Task: estimate the PW6B95-D3(BJ)//ωB97X-D3(BJ) result for the vapor-phase ligand metathesis of AlCl3 with Zn(C2H5)2 giving Al(C2H5)Cl2 and Zn(C2H5)Cl (remark: not checked against measurements).
Answer: ΔrH(298 K) -27.8 kJ/mol

Q: What does r²SCAN-D4//ωB97X-D3(BJ) give for the vapor-phase ligand metathesis of ZnCl2 with AlH3 giving ZnHCl and AlH2Cl (remark: not checked against measurements)?
A: The ΔrH(298 K) is -58.0 kJ/mol.

Task: estimate the optB88-vdW//PBE0-D3(BJ) result for the gas-phase reaction Al(C2H5)2(hfac) → AlH(C2H5)(hfac) + C2H4 (hfac: hexafluoroacetylacetonate) (remark: not checked against measurements).
Answer: ΔrH(298 K) 116.0 kJ/mol

Task: estimate the ωB97M-V//PBE0-D3(BJ) result for the gas-phase reaction Al(CH2CHCH2)Cl2 → AlCl2 + CH2CHCH2 (remark: not checked against measurements).
Answer: ΔrH(298 K) 287.2 kJ/mol